Computed values

When the neutral point defect O_i in monoclinic Ti3Se2O4 in C2, monoclinic (27-atom cell) is calculated with PBE, the largest shift of a host atom is 4.239 Å. When the neutral point defect N_i in monoclinic ordered Ge0.5Si2.5N4 in Pm, monoclinic (28-atom cell) is calculated with PBE, the largest shift of a host atom is 0.180 Å.